Task: estimate the DFT (PBE) result for monoclinic Ti2Nb3VN6 (titanium niobium vanadium nitride) (Cm) (biaxial ε∥ = -2%, (001) plane).
Answer: mean density of states in a window of roughly ±0.4 eV centred on EF 0.453 states/eV per atom, strain energy 15.00 meV per atom and average in-plane normal stress (+ tensile, − compressive) -12.18 GPa

Task: estimate the LDA (VWN) result for hexagonal Ti3V2Ge3 (titanium vanadium germanide) (P6_3/mcm) (+0.8% [0001] uniaxial strain).
Answer: mean density of states in a window of roughly ±0.4 eV centred on EF 0.770 states/eV per atom

Task: estimate the DFT (r2SCAN) result for orthorhombic WGeSi (Amm2).
Answer: mean density of states in a window of roughly ±0.4 eV centred on EF 0.138 states/eV per atom

Q: What does DFT (LDA) give for orthorhombic TiNb3O8 (titanium niobium oxide) (Immm)?
A: The mean density of states in a window of roughly ±0.4 eV centred on EF is 0.521 states/eV per atom.

Q: What does DFT (PBE) give for hexagonal W6ZnSiTe6 (P-6) (keeping the W6ZnSiSe6 lattice)?
A: The mean density of states in a window of roughly ±0.4 eV centred on EF is 0.377 states/eV per atom.

Q: What does DFT (PBE) give for Ge3Si5C4 (Pm) (-1.6% biaxial strain in the (100) plane)?
A: The mean density of states in a window of roughly ±0.4 eV centred on EF is 0.183 states/eV per atom and the average in-plane normal stress (+ tensile, − compressive) is -3.103 GPa.

Q: What does r2SCAN+D3(BJ) give for In4Ga2As3Sb3 (Amm2) (at 4.5 GPa)?
A: The mean density of states in a window of roughly ±0.4 eV centred on EF is 0.273 states/eV per atom.

Q: What does DFT (r2SCAN) give for TaVNbCN2 (Amm2) (-1.5% biaxial strain in the (010) plane)?
A: The mean density of states in a window of roughly ±0.4 eV centred on EF is 0.300 states/eV per atom, the strain energy is 9.548 meV per atom and the average in-plane normal stress (+ tensile, − compressive) is -9.249 GPa.

Q: What does DFT (LDA) give for triclinic Hf3ZrN4 (hafnium zirconium nitride) (P-1) (ordered C2/m structure with 42% unlike-atom pairs)?
A: The mean density of states in a window of roughly ±0.4 eV centred on EF is 0.288 states/eV per atom.

Q: What does DFT (PBEsol) give for rhombohedral Ni8GeSi7 (R3)?
A: The mean density of states in a window of roughly ±0.4 eV centred on EF is 0.370 states/eV per atom.

Q: What does DFT (r2SCAN) give for monoclinic Ta3VO8 (tantalum vanadium oxide) (P2/m) (biaxial ε∥ = -2%, (001) plane)?
A: The mean density of states in a window of roughly ±0.4 eV centred on EF is 0.318 states/eV per atom, the spin polarization near the Fermi level is 35.36 %, the maximum site-projected spin moment is 2.207 Bohr magnetons and the average in-plane normal stress (+ tensile, − compressive) is -4.455 GPa.

Task: estimate the RPBE result for orthorhombic CrTaNbC3 (chromium tantalum niobium carbide) (Amm2) (ferromagnetic) (remark: doubtful).
Answer: mean density of states in a window of roughly ±0.4 eV centred on EF 0.407 states/eV per atom and spin polarization near the Fermi level 20.99 %